Hf2Pd3In (space group P-3m1) was studied in SevenNet-0 (machine-learned potential), where its lowest optical phonon at the zone centre (negative if imaginary) equals 18.33 cm⁻¹.
Within DFT-PBEsol, BaAg₄Sb₂ (space group No. 136) is found to have a lowest optical phonon at the zone centre (negative if imaginary) of 34.98 cm⁻¹.
Within DFT-r2SCAN, Cr₂SbTe₆ (space group No. 162) (remark: not the ground state) is found to have a lowest optical phonon at the zone centre (negative if imaginary) of 50.89 cm⁻¹.
FePd2Ni6 (space group C2/m) was studied in MACE-MPA-0 (machine-learned potential), where its lowest optical phonon at the zone centre (negative if imaginary) equals 129.8 cm⁻¹.
TiWNi₂Si₂ (space group No. 11) was studied in SevenNet-0 (machine-learned potential), where its lowest optical phonon at the zone centre (negative if imaginary) equals 71.21 cm⁻¹.
Within DFT-PBEsol, Sc4Ag2CuAl (space group R-3m) is found to have a lowest optical phonon at the zone centre (negative if imaginary) of 62.56 cm⁻¹.
Ba₂Bi₂O₂Te₃ (space group No. 12) was studied in SevenNet-0 (machine-learned potential), where its lowest optical phonon at the zone centre (negative if imaginary) equals 31.37 cm⁻¹.
Within DFT-PBEsol, Ti₃MoGa₂ (space group No. 65) is found to have a lowest optical phonon at the zone centre (negative if imaginary) of 99.57 cm⁻¹.
Si₄C₃Sn (space group No. 160) was studied in PET-OMat-S (machine-learned potential), where its lowest optical phonon at the zone centre (negative if imaginary) equals 105.3 cm⁻¹.
Within DFT-PBEsol, MgPb₃S₂Se₂ (space group No. 166) is found to have a lowest optical phonon at the zone centre (negative if imaginary) of 40.68 cm⁻¹.
Within PET-OMat-S (machine-learned potential), Ir₅Rh₄Co (space group No. 123) is found to have a lowest optical phonon at the zone centre (negative if imaginary) of 57.85 cm⁻¹.
Ta₃Mo₂Rh (space group No. 123) was studied in MACE-MPA-0 (machine-learned potential), where its lowest optical phonon at the zone centre (negative if imaginary) equals 70.93 cm⁻¹.
Within DFT-PBEsol, Sc5Al3 (space group P4/mmm) is found to have a lowest optical phonon at the zone centre (negative if imaginary) of 95.27 cm⁻¹.
Ge₃Si₂C (space group No. 119) was studied in DFT-PBEsol, where its lowest optical phonon at the zone centre (negative if imaginary) equals 86.26 cm⁻¹.
Within DFT-PBEsol, NbMo₄ (space group No. 69) is found to have a lowest optical phonon at the zone centre (negative if imaginary) of 89.97 cm⁻¹.
Y6BSe3S2 (space group C2/m) was studied in DFT-PBEsol, where its lowest optical phonon at the zone centre (negative if imaginary) equals 103.0 cm⁻¹.